compound  symmetry  system  functional  remark  result
cubic boron arsenide  F-43m, No. 216  C–H complex (C_As–H_i)  hybrid DFT (HSE06)  shallow levels aren't counted  maximum stable charge 0 e; most negative thermodynamically stable charge state -1 e
Sc2TeO6  P42/mnm  interstitial Te, in the growth that favours it most  r2SCAN with HSE06 band edges  further charges may be stable  defect formation energy E^f for a mid-gap Fermi level 5.95 eV
cubic WTi7N8  Fm-3m, No. 225  (100) slab, outermost layer Ti4N4, subsurface Ti3WN4 and, on the other side, outermost layer Ti3WN4, subsurface Ti4N4  DFT (r2SCAN)  -  averaged surface energy E_surf 1.44 J/m2; mean direction-averaged surface stress (tensile positive) 5.0 N/m
monoclinic Pt2SrBa3  C2/m, No. 12  -  r2SCAN+rVV10  -  layer exfoliation energy 34.2 meV/Å²; E_exf 200 meV atom⁻¹; monolayer density of states at the Fermi level 0.77 per eV per atom; monolayer work function 2.65 eV; monolayer total magnetic moment 0.61 μB per formula unit
monoclinic HfZrO4 (HZO)  Pc, No. 7  Ga–Ti complex (Ga_Hf–Ti_Hf), alloy with ordered site occupancy  hybrid DFT (HSE06)  the host may rearrange around Ga_Hf–Ti_Hf(+1); the host may rearrange around Ga_Hf–Ti_Hf(+2)  (2+/+) level relative to the valence band maximum 0.40 eV; (2+/+) level's depth below the conduction band minimum 5.19 eV
ilmenite zinc metastannate  -  Al at the Zn position (Al_Zn)  r2SCAN with HSE06 band edges  -  (+/0) level relative to the valence band maximum 3.34 eV; donor ionization energy (+/0) 0.02 eV
Cd7ZnTe8  F-43m  (100) surface, ending in half a plane of Cd over 4 Te  r2SCAN+rVV10  -  surface energy 0.5 J/m2
K3Ta2AsS11  Cc  (010) surface, ending in half a plane of K over S, half a plane of K and S, from the bulk band edges  hybrid DFT (HSE06)  -  E_vac − E_VBM 4.9 eV
SrSn2Cl6·5H2O  C2/c  Er on Sn's site, in equilibrium with the phases into which the crystal would decompose  r2SCAN+rVV10 with HSE06 band edges  -  defect formation energy E^f for a mid-gap Fermi level 1.93 eV
rhombohedral Al7Ag2Y3  R-3m, No. 166  neutral Al vacancy defect (Vac_Al), 18h site at (0.16, 0.84, 0.25), Al-rich conditions  DFT (r2SCAN)  ends as Ag on Al's site beside a vacancy of Ag  unrelaxed formation energy E_f 2.12 eV; total moment difference (final − initial) 0.0 μB
heidornite (Na2Ca3B5O18S2H2Cl)  -  Mg at the Na position (Mg_Na), defect formation energy minimized over growth conditions  r2SCAN with HSE06 band edges  -  defect formation energy E^f for a mid-gap Fermi level 1.76 eV
tetragonal CuAg2AsS4  I-4, No. 82  (110) slab, outermost layer S, subsurface AgAs, from the bulk band edges  DFT (r2SCAN)  -  CBM depth below vacuum 5.4 eV
cubic SnBi12O20  I23, No. 197  Sn-on-Bi antisite defect (Sn_Bi)  r2SCAN with HSE06 band edges  -  E_ZPL (hole capture, initial charge -1) 1.83 eV; lattice reorganization energy λ (h⁺ capture, initial q = -1) 0.93 eV; mean phonon energy ħω for hole capture at q = -1 39 meV; Huang–Rhys factor S (lower bound, hole capture, q = -1) 23.9; classical energy barrier for hole capture by multiphonon emission at charge -1 0.22 eV; PL peak position for radiative hole capture by the -1 charge state 0.90 eV
cubic Ga4SbAs3  P-43m, No. 215  Sb-on-Ga antisite defect (Sb_Ga)  r2SCAN+rVV10 with HSE06 band edges  further charges may be stable  zero-phonon energy for electron capture at a centre of charge +2 0.51 eV; structural relaxation energy after a defect of charge +2 captures an electron 0.23 eV; average vibrational quantum for electron capture by a centre of charge +2 19 meV; lower-bound Huang-Rhys factor for capture of an electron by the defect with charge +2 12.1; classical electron capture barrier for charge state +2 0.08 eV; PL peak position for radiative electron capture by the +2 charge state 0.27 eV
wurtzite GaN  P63mc  Al on Ga's site next to Li on Ga's site  DFT (r2SCAN)  -  (+/0) level relative to the valence band maximum -0.18 eV; acceptor ionization energy (0/-) 0.25 eV; (-/2-) level relative to the valence band maximum 0.71 eV
fresnoite-type TiSr2Si2O8  -  -  DFT (r2SCAN)  -  energy above hull (E_hull) 36 meV atom⁻¹; cohesion energy 6.36 eV/atom; theoretical density 3.81 g cm⁻³
zircon-type hafnium silicate  -  F–vacancy complex (F_O–Vac_Si)  PBE0  F_O–v_Si(+1) can rearrange into a lower defect; the host may rearrange around F_O–v_Si(+1); F_O–v_Si can rearrange into a lower defect; v_Si(0) can rearrange into a lower defect; v_Si can rearrange into a lower defect  pair binding energy (F_O^+ + Vac_Si^0 ⇌ (F_O-Vac_Si)^+, positive means attraction) 2.23 eV
orthorhombic Sn2Pt2VSc  Pmn21, No. 31  (010) slab, outermost layer VPtSn, subsurface Pt, from the bulk band edges  hybrid DFT (HSE06)  -  E_vac − E_VBM 4.5 eV
orthorhombic VAs (vanadium arsenide)  Cmcm, No. 63  neutral vanadium vacancy defect (Va_V), V-rich growth conditions  DFT (r2SCAN)  -  ΔE_f 2.3 eV
Ge7Si25  P1  Sb on Ge's site, site 1a at 1.0 0.99 0.25, in the growth that favours it most  r2SCAN with HSE06 band edges  -  defect formation energy E^f for a mid-gap Fermi level 0.70 eV
Re3Se4Cl  P-1  -  r2SCAN+rVV10  -  closest Re–Cl contact distance 2.35 Å; closest Re–Se contact distance 2.51 Å
BaRh2P2  I4/mmm  (103) surface, ending in Rh over P  DFT (r2SCAN)  -  tensile surface stress τ averaged over in-plane directions -0.1 N/m
gamma-SeO2  Pmc21  (010) surface, ending in half a plane of O over Se (out of SeO), O (out of SeO), O, half a plane of O and Se  r2SCAN+rVV10  -  surface energy 0.6 J/m2
triclinic CdKGeAs2  P-1, No. 2  (110) slab, outermost layer Cd, subsurface As  r2SCAN+rVV10  -  outward shift δz of outer Cd atoms with respect to mid-slab -0.20 Å